Ag2Se2O7 in P-1, triclinic by r²SCAN -> elastic constant C44 15.1 GPa, elastic constant C55 9.9 GPa, elastic constant C66 9.5 GPa, elastic constant C14 2.6 GPa, elastic constant C15 -4.0 GPa, elastic constant C16 -6.2 GPa
CuInGa in F-43m, cubic by r²SCAN -> wavelength at the reflectance minimum 690 nm, dip reflectivity R_dip 53 %
PtCu3 in I4/mmm, tetragonal by r²SCAN -> unscreened free-electron (Drude) plasma energy 6.56 eV, smallest principal value of unscreened ħω_p 6.42 eV, Q_LSP (−ε′/ε″) at 633 nm 0.51, solar absorptivity of the opaque material 33 %, daylight transmittance of a 10 nm film 26 %, width of the energy range where the principal components of Re ε differ in sign 0.00 eV
Tl3AlCr2Se6 in C2/m, monoclinic by r²SCAN -> Fermi-level density of states 0.044 per eV per atom